Task: estimate the r2SCAN on HSE06 geometries result for a W substitutional on Si (WSi) in 3C-carborundum (3C polytype, charge 0, spin 1, about Td symmetry, nucleus: Si with 4 C at 1.88 to 1.89 Å, 6.18 Å from the atom with the most spin, mean of 12 alike) (remark: the isotropic part lacks core polarization).
Answer: Si-29 contact hyperfine constant -1.44 MHz and ²⁹Si dipolar hyperfine coupling T (A∥ = a$_{iso}$ + 2T) -0.10 MHz

Q: What does DD-PBE0 on HSE06 geometries give for the B-F pair ($\mathrm{B_{Ge}}$–$\mathrm{F_{i}}$) in zinc-blende SiGe (an ordered alloy, charge -1, spin 1/2, about Cs symmetry, nucleus: Si with 4 Ge at 2.35 to 2.40 Å, 2.35 Å from the atom with the most spin) (remark: this charge is never the stable one; probably depends on the cell's size; the isotropic part lacks core polarization)?
A: The Si-29 contact hyperfine constant is -55.3 MHz and the ²⁹Si dipolar hyperfine coupling T (A∥ = a$_{iso}$ + 2T) is -1.33 MHz.